compound	symmetry	case	method	remark	surface formation energy [J m⁻²]
(20-23)-oriented Sc2MoC2N surface	No. 194	-	r²SCAN	-	2.1
CaCd2(O2)3	Pbca	(100) surface	r²SCAN	-	0.7
AgCd4P11 (silver cadmium phosphide)	No. 216	(111) facet	r²SCAN	may be polar	0.3
Sr3PbTe4 (strontium lead telluride)	No. 221	(100) facet	r²SCAN+rVV10	-	0.4
(30-1)-oriented Sr2CaGe2N2 surface	No. 11	-	r²SCAN	-	0.8
(111)-oriented Ba3SrSc2Ta2O12 surface	No. 11	-	r²SCAN	-	1.3
Hf7ZrO16 (hafnium zirconium oxide)	No. 1	(01-1) facet	r²SCAN	may be polar	1.6
La4IrO7 (lanthanum iridium oxide)	No. 12	(20-1) facet	r²SCAN	-	0.7
Zr3NiRuRhIn3	P-6	(10-11) surface, no spin	r²SCAN	-	1.6
LiBiSe2 (lithium bismuth selenide)	No. 156	(01-13) facet	r²SCAN+rVV10	-	0.4
SrIr2O6 (strontium iridium oxide)	No. 12	(001) facet	r²SCAN	may be polar	1.1
(11-20)-oriented HgInPSe surface	No. 160	-	r²SCAN+rVV10	-	0.6
Zn2HfTiN4 (zinc hafnium titanium nitride)	No. 7	(101) facet	PBEsol	-	1.4
TlCuO (thallium copper oxide)	No. 62	(001) facet	r²SCAN	-	0.2
(100)-oriented In2AsSe surface	No. 123	-	r²SCAN	-	0.5
InNb3S6 (indium niobium sulfide)	No. 182	(0001) facet	r²SCAN	-	0.1